We ran HSE06 on an orthorhombic antiperovskite Sr<sub>3</sub>SiO(100) slab (10.6 Å thick film) and found that its specific surface energy is 0.60 J m⁻².